Calculated properties

A surface Co atom (bonded to 7 Si, and to Al of the adsorbate; 0.6 Å below the adsorbate-free surface's top heavy atom) beside intact adsorbed AlCl3 on clean CoSi2(111) surface with Si–Co–Si trilayer termination (adsorbed at a surface density of 0.91 × 10¹⁴ per cm²) was studied in PBEsol ΔSCF on r²SCAN+rVV10 geometries (remark: its lab check passed, but had no case like this; its calibration, in a metal, may not carry over), where its core-level Co 2p3/2 binding energy (from the Fermi level, calibrated to one measured line) equals 778.75 eV.

A surface Co atom (bonded to 9 Co, and to F of the adsorbate; level with the adsorbate-free surface's top heavy atom; one of 6 alike) beside reacted NF3 (split into N (on Co) and 3 × F (on Co)) on bare (0001)-oriented cobalt surface (adsorbed at a surface density of 1.19 × 10¹⁴ per cm²) was studied in PBEsol ΔSCF on r²SCAN+rVV10 geometries (remark: its lab check passed, but had no case like this; its calibration, in a metal, may not carry over; other products may be lower; about the mean of a spin-split line), where its core-level Co 2p3/2 binding energy (from the Fermi level, calibrated to one measured line) equals 778.18 eV.